First-principles data

Q: What does MACE-MPA-0 (machine-learned potential) give for tetragonal strontium titanium niobium oxide (Sr2TiNbO6) (space group P4/mmm)?
A: The formation enthalpy is -3.1 eV/atom.

Task: estimate the MACE-MPA-0 (machine-learned potential) result for a 2D form of monoclinic hafnium tin sulfide (HfSnS4) (space group C2/m) (1 ML) (remark: doubtful: it includes the strain energy of another functional's geometry).
Answer: formation enthalpy -0.9 eV/atom

Q: What does DFT-r2SCAN give for tetragonal Sc2CN (space group P4/mmm)?
A: The formation enthalpy is -1.2 eV/atom.

Q: What does PET-MAD-S 1.6 (machine-learned potential) give for a 2D form of orthorhombic tantalum molybdenum sulfide (TaMoS4) (space group Pmmn) (1 ML) (remark: doubtful: it includes the strain energy of another functional's geometry)?
A: The formation enthalpy is -1.1 eV/atom.